First-principles data

Calculations on the (0001) surface of Na2MgSn [P63/mmc] (ending in Na over MgSn) with r²SCAN yield a surface energy of 0.25 J/m2.
With r²SCAN, we obtain for a (110) slab of Hf1 Ir3 [#221] (terminated by half a plane of Ir over HfIr) a surface energy of 2.96 J/m2.
Calculations on a (100) slab of eta-Ta₂N₃ [#62] (terminated by N over Ta and N) with r²SCAN yield a surface energy of 1.77 J/m2.
Calculations on a (100) slab of C5 Sc4 [#55] (terminated by Sc over C) with r²SCAN yield a surface energy of 1.75 J/m2.
With r²SCAN, we obtain for a (201̄) slab of Gd2 O5 Si1 [#15] (terminated by O over O) a surface energy of 1.02 J/m2.
With r²SCAN+rVV10, we obtain for the (0001) surface of CaZn2Sb2 [P-3m1] (ending in Zn over Sb) a surface energy of 0.48 J/m2.
Calculations on a (101̄0) slab of O4 P1 Tl3 [#173] (terminated by Tl over O) with r²SCAN yield a surface energy of 0.16 J/m2.
Calculations on the (110) surface of anti-Ruddlesden-Popper Sr4P2O [I4/mmm] (ending in half a plane of Sr over Sr2P2O) with r²SCAN+rVV10 yield a surface energy of 0.73 J/m2.
With r²SCAN, we obtain for a (001) slab of B2 F10 H1 Pr1 [#11] (terminated by 2 F (out of HF₃) over B, F, F, HF (out of HF₃) and F) a surface energy of 0.50 J/m2.
With r²SCAN, we obtain for a (101̄1) slab of Sr1 Zn5 [#191] (terminated by half a plane of Zn over Zn and SrZn₂) a surface energy of 1.03 J/m2.
Calculations on the (001) surface of Sc5In2Te2 [Cmce] (ending in 2 Sc over In) with r²SCAN yield a surface energy of 1.06 J/m2.
Calculations on the (010) surface of LiSrBS3 [Pnma] (ending in half a plane of Li over S) with r²SCAN yield a surface energy of 0.36 J/m2.
Calculations on a (0001) slab of Ag1 As1 O6 Se1 [#149] (terminated by half a plane of Ag over 3 O) with r²SCAN yield a surface energy of 0.46 J/m2.
Calculations on a (100) slab of Cu3 Si1 [#59] (terminated by Cu3 Si1 over Cu3 Si1) with r²SCAN yield a surface energy of 1.26 J/m2.
Calculations on a (010) slab of Te5 Ti1 [#63] (terminated by 2 Te over Te) with r²SCAN+rVV10 yield a surface energy of 0.15 J/m2.
With r²SCAN+rVV10, we obtain for a (210) slab of As1 Bi1 Se1 [#62] (terminated by As1 Bi1 Se1 over As1 Bi1 Se1) a surface energy of 0.66 J/m2.
With r²SCAN+rVV10, we obtain for the (10-11) surface of TlCrTe2 [P-3m1] (ending in half a plane of Te over half a plane of Cr, half a plane of Te and Tl) a surface energy of 0.55 J/m2.
Calculations on a (101̄0) slab of Ge1 Na1 Nd3 S7 [#173] (terminated by half a plane of Na over S) with r²SCAN yield a surface energy of 0.66 J/m2.
With r²SCAN, we obtain for a (011̄5) slab of Al4 C5 Zr2 [#166] (terminated by Al over 2 C) a surface energy of 1.71 J/m2.
With r²SCAN, we obtain for the (001) surface of La5N4F [Immm] (ending in half a plane of LaF over N) a surface energy of 0.76 J/m2.
Calculations on a (100) slab of cubic Laves phase GdIr₂ (terminated by half a plane of Ir over Gd) with r²SCAN yield a surface energy of 2.09 J/m2.
Calculations on a (100) slab of KVO₂(SO₄)·3H₂O [#4] (terminated by O over H, 2 O and S) with r²SCAN yield a surface energy of 0.34 J/m2.
Calculations on the (11-20) surface of Ba3GdInS6 [R-3c] (ending in 2 Ba over 2 S) with r²SCAN+rVV10 yield a surface energy of 0.64 J/m2.
With r²SCAN, we obtain for a (001) slab of Mg2 O1 Se1 [#59] (terminated by MgSe over O) a surface energy of 0.47 J/m2.
With r²SCAN, we obtain for a (110) slab of Ta1 W1 [#227] (terminated by Ta1 W1 over Ta1 W1) a surface energy of 3.01 J/m2.
With r²SCAN, we obtain for a (101̄0) slab of B2 K3 Nb3 O12 [#189] (terminated by half a plane of O over K) a surface energy of 1.03 J/m2.
Calculations on a (100) slab of Gd1 Mg2 [#227] (terminated by half a plane of Mg over Gd) with r²SCAN yield a surface energy of 1.01 J/m2.
With r²SCAN, we obtain for a (101) slab of In4 Mg1 Sc3 [#139] (terminated by half a plane of Mg over In) a surface energy of 1.05 J/m2.
With r²SCAN, we obtain for a (001) slab of B6 Ge2 O16 Sr3 [#2] (terminated by half a plane of O over GeO, half a plane of O and BO) a surface energy of 1.52 J/m2.
With r²SCAN, we obtain for a (010) slab of Pd2 Sc1 Sn2 [#59] (terminated by Pd2 Sc1 Sn2 over Pd2 Sc1 Sn2) a surface energy of 0.98 J/m2.
With r²SCAN, we obtain for a (001) slab of Au2 Tm1 [#139] (terminated by Au over Tm) a surface energy of 1.41 J/m2.
Calculations on a (010) slab of Ir2 Mg2 Pt1 Y3 Zn1 [#38] (terminated by Y over Ir) with r²SCAN yield a surface energy of 1.31 J/m2.